{"compound": "PtNiCu2Al6", "space_group": "Cm", "system": "(010) surface, 4.1 Å film", "method": "MS0", "density of states within about 0.2 eV of the Fermi level [states/eV per atom]": 0.492}
{"compound": "Ag4CuAl3 intermetallic", "space_group": "P2/m, no. 10", "method": "r²SCAN+D4+SOC", "density of states within about 0.2 eV of the Fermi level [states/eV per atom]": 0.237}
{"compound": "vanadium platinum sulfide VPtS4", "space_group": "C2/m, no. 12", "system": "atomically thin sheet, layer count 2", "method": "v2-sregTM", "density of states within about 0.2 eV of the Fermi level [states/eV per atom]": 0.233, "spin polarisation near the Fermi level [%]": 67.08, "largest spin moment on one atom [μB]": 1.071}
{"compound": "Ba2Rh", "space_group": "P-3m1", "system": "(11-20) surface, 4.4 Å film", "method": "BEEF-vdW", "density of states within about 0.2 eV of the Fermi level [states/eV per atom]": 1.087}
{"compound": "MgLa2Y intermetallic", "space_group": "P4mm, no. 99", "system": "(1 1 0)-oriented surface, film thickness 7.8 Å", "method": "r²SCAN+D3(BJ)", "density of states within about 0.2 eV of the Fermi level [states/eV per atom]": 1.317}
{"compound": "CoNi2Zn", "space_group": "I4/mmm", "system": "(100) surface, 5.3 Å film", "method": "SOGGA", "density of states within about 0.2 eV of the Fermi level [states/eV per atom]": 1.342, "spin polarisation near the Fermi level [%]": -73.16, "largest spin moment on one atom [μB]": 1.933}
{"compound": "Sc5Bi4Se", "space_group": "I4/mmm", "system": "(100) surface, 8.3 Å film", "method": "DFT (r2SCAN)", "density of states within about 0.2 eV of the Fermi level [states/eV per atom]": 0.452}
{"compound": "PuIn intermetallic", "space_group": "P4/mmm, no. 123", "system": "(1 0 1)-oriented surface, film thickness 10.5 Å", "method": "DFT-LDA", "density of states within about 0.2 eV of the Fermi level [states/eV per atom]": 2.892, "spin polarisation near the Fermi level [%]": 82.09, "largest spin moment on one atom [μB]": 5.271}
{"compound": "(1 0 0) D0a NbPt3 surface", "system": "film thickness 9.1 Å", "method": "r²SCAN+SOC", "density of states within about 0.2 eV of the Fermi level [states/eV per atom]": 0.593}
{"compound": "Ti2Pd2Sn", "space_group": "R-3m", "system": "(0001) surface, 9.5 Å film", "method": "WC", "density of states within about 0.2 eV of the Fermi level [states/eV per atom]": 0.786, "spin polarisation near the Fermi level [%]": 10.08, "largest spin moment on one atom [μB]": 0.258}
{"compound": "CaLa2Ni2 intermetallic", "space_group": "Cmmm, no. 65", "system": "(1 0 0)-oriented surface, film thickness 8.3 Å", "method": "hybrid DFT (HSE06)", "density of states within about 0.2 eV of the Fermi level [states/eV per atom]": 0.708}
{"compound": "PbFe2SnO6", "space_group": "Pmn21", "system": "(110) surface, 8.9 Å film", "method": "rMS-RPBEl", "remark": "not the ground state", "density of states within about 0.2 eV of the Fermi level [states/eV per atom]": 0.315, "spin polarisation near the Fermi level [%]": -78.55, "largest spin moment on one atom [μB]": 3.784}
{"compound": "scandium ruthenium phosphide Sc6RuP2", "space_group": "P-62m, no. 189", "system": "(10-10)-oriented surface, film thickness 6.2 Å", "method": "HSEsol+SOC", "density of states within about 0.2 eV of the Fermi level [states/eV per atom]": 0.757}
{"compound": "Hf5Ru4Co", "space_group": "P4/mmm", "system": "(110) surface, 6.8 Å film", "method": "DFT (r2SCAN)", "density of states within about 0.2 eV of the Fermi level [states/eV per atom]": 0.657}
{"compound": "Hf2Rh2In intermetallic", "space_group": "P4/mbm, no. 127", "method": "N12", "remark": "doubtful", "density of states within about 0.2 eV of the Fermi level [states/eV per atom]": 0.630}
{"compound": "(1 1 0) C1b MnRhSb surface", "system": "film thickness 4.2 Å", "method": "WC", "density of states within about 0.2 eV of the Fermi level [states/eV per atom]": 0.704, "spin polarisation near the Fermi level [%]": -34.37, "largest spin moment on one atom [μB]": 3.834}
{"compound": "titanium bismuth selenide TiBiSe2", "space_group": "P-6m2, no. 187", "system": "(11-20)-oriented surface, film thickness 3.5 Å", "method": "hybrid DFT (HSE06)", "density of states within about 0.2 eV of the Fermi level [states/eV per atom]": 0.162, "largest spin moment on one atom [μB]": 0.934}
{"compound": "YPt2In intermetallic", "space_group": "P21/m, no. 11", "system": "(0 1 0)-oriented surface, film thickness 6.5 Å", "method": "r²SCAN+SOC", "remark": "doubtful", "density of states within about 0.2 eV of the Fermi level [states/eV per atom]": 0.492}
{"compound": "Mg2Ir3Zn6 intermetallic", "system": "(100)-oriented film, about 9 Å thick, orientation given in the ordered crystal's axes, with calcium in place of the outermost magnesium", "method": "DFT (PBEsol)", "density of states within about 0.2 eV of the Fermi level [states/eV per atom]": 0.539}
{"compound": "ScPd4Au5 intermetallic", "space_group": "P-1, no. 2", "system": "(0 0 1)-oriented surface, film thickness 18.2 Å", "method": "WC", "density of states within about 0.2 eV of the Fermi level [states/eV per atom]": 0.332}
{"compound": "Au3In4Sn2", "space_group": "I-4m2", "system": "(100) surface, 4.6 Å film", "method": "hybrid DFT (HSE06)", "density of states within about 0.2 eV of the Fermi level [states/eV per atom]": 0.448}
{"compound": "Ta2Mo5 intermetallic", "space_group": "R-3m, no. 166", "system": "(0001)-oriented surface, film thickness 6.4 Å", "method": "HSEsol+SOC", "remark": "doubtful", "density of states within about 0.2 eV of the Fermi level [states/eV per atom]": 0.632}
{"compound": "(1 1 0) tetratantalum hafnium pentacarbide surface", "space_group": "I4/m, no. 87", "system": "film thickness 10.0 Å", "method": "DFT-LDA", "density of states within about 0.2 eV of the Fermi level [states/eV per atom]": 0.356}
{"compound": "MnNi5 intermetallic", "system": "(10-10)-oriented film, approximately 7 Å in thickness, {11-20}-oriented in the parent hexagonal frame, platinum in place of the outermost nickel", "method": "HISS", "density of states within about 0.2 eV of the Fermi level [states/eV per atom]": 0.206, "spin polarisation near the Fermi level [%]": -8.32, "largest spin moment on one atom [μB]": 4.176}
{"compound": "Ca3PdCu intermetallic", "space_group": "P21/m, no. 11", "system": "(0 1 0)-oriented surface, film thickness 6.3 Å", "method": "HSE12s+SOC", "density of states within about 0.2 eV of the Fermi level [states/eV per atom]": 0.523}
{"compound": "HfPd2Au intermetallic", "space_group": "P4/mmm, no. 123", "method": "HSE12s", "density of states within about 0.2 eV of the Fermi level [states/eV per atom]": 0.256, "mean Fermi velocity [10⁵ m/s]": 8.186}
{"compound": "Sc2AgGa2 intermetallic", "space_group": "C2/m, no. 12", "system": "(0 1 0)-oriented surface, film thickness 6.3 Å", "method": "r²SCAN+SOC", "density of states within about 0.2 eV of the Fermi level [states/eV per atom]": 0.909}
{"compound": "Sc2NbZn intermetallic", "space_group": "P4/mmm, no. 123", "system": "(1 1 0)-oriented surface, film thickness 4.3 Å", "method": "hybrid DFT (HSE06)", "density of states within about 0.2 eV of the Fermi level [states/eV per atom]": 0.640}
{"compound": "Ru2Co2CuAl5 intermetallic", "space_group": "P4/mmm, no. 123", "system": "(1 1 0)-oriented surface, film thickness 4.2 Å", "method": "hybrid DFT (HSE06)", "density of states within about 0.2 eV of the Fermi level [states/eV per atom]": 0.308, "spin polarisation near the Fermi level [%]": -8.40, "largest spin moment on one atom [μB]": 1.697}
{"compound": "Hf4ZrCu intermetallic", "space_group": "P4/mmm, no. 123", "method": "TM", "density of states within about 0.2 eV of the Fermi level [states/eV per atom]": 1.052}
{"compound": "RuCu2Al3", "space_group": "P4/mmm", "system": "(110) surface, 12.8 Å film", "method": "DFT (PBEsol)", "density of states within about 0.2 eV of the Fermi level [states/eV per atom]": 0.316}
{"compound": "Au5Ag4 intermetallic", "space_group": "I4/mmm, no. 139", "system": "(1 0 0)-oriented surface, film thickness 8.6 Å", "method": "r²SCAN+D4", "density of states within about 0.2 eV of the Fermi level [states/eV per atom]": 0.285}